| Crystal | Case | Method | Remark | Nuclear quadrupole coupling constant C_Q of ¹⁷O [MHz] |
|---|---|---|---|---|
| amorphous InGaZnO4 of low density (5.53 g/cm³) | O atom (bonded to 3 In and 1 Zn; 2.60 Å from the defect) at an O vacancy (charge +2; the missing O was bonded to 3 In; nearest metals In at 2.3 Å, In at 2.4 Å, In at 3.0 Å, Ga at 3.5 Å and In at 3.6 Å) | LAK on r²SCAN geometries | such values missed their lab check; a learned potential made the glass; includes a lasting rearrangement of the glass | 2.63 |